First-principles data

Tl2MoCl6 (I4/mmm) by r2SCAN+U => density ρ 4.86 g/cm³